Calculated properties

formula, symmetry, method, calculated density [g cm⁻³], energy relative to competing phases [meV/atom], cohesive energy (E_coh) [eV atom⁻¹]
Al4As11Ga7, "P3m1, No. 156", r2SCAN, 4.70, 1, 3.51